| Crystal | Space group | Method | Result |
|---|---|---|---|
| CoNi₂Rh | Ama2 | r2SCAN | plasma frequency ωp 5.51 eV; RMS Fermi velocity 3.77 ×10⁵ m/s; product of resistivity and mean free path 8.00 ×10⁻¹⁶ Ω m²; minimum plasma frequency 5.36 eV; ωp,max 5.69 eV; electrical resistivity times electron mean free path (ρ·λ) for transport along the best axis 7.23 ×10⁻¹⁶ Ω m² |
| LiAgPuO₄ | Imma | r2SCAN+U | site-resolved magnetic moment (Ag) -0.04 Bohr magnetons; site-resolved magnetic moment (Pu) 1.86 Bohr magnetons |
| Y₄Ga₁₂Sn | Im3̄m | r2SCAN | imaginary dielectric function ε2 (interband only) at 3 eV 16; imaginary dielectric function ε2 (interband only) at 5 eV 6.9 |
| LuYSi₂O₇ | C2 | r2SCAN | electron effective mass at 9° from [101̄] 0.50 m0; electron effective mass at 12° from [101] 0.54 m0; conduction-band effective mass along b 0.57 m0 |